Computed values

LiAgZnSiSe4 in I-4 by HISS+SOC -> lowest zone-center optical phonon frequency (negative if imaginary) 54.98 cm-1
Pt2AgSn in Fm-3m by PBEsol -> D(E) averaged from about 0.2 eV below to about 0.2 eV above EF 0.407 states/eV per atom, average Fermi velocity 9.124 10⁵ m/s, isotropically averaged Drude plasma energy 7.750 eV, direction-averaged resistivity scaling figure of merit (ρ0λ) 8.027 10⁻¹⁶ Ω m²
monoclinic ordered Sn0.2Si0.8 in C2/m, No. 12 by LDA -> atomic volume 21.9 Å3/atom
TiO2(B) in C2/m, +0.5% uniaxial strain along [010] by PBEsol -> theoretical Eg 2.79 eV; vs expt.: TiO2 (TiO2 (B), C2/m): band gap = 3.0 eV (n-type)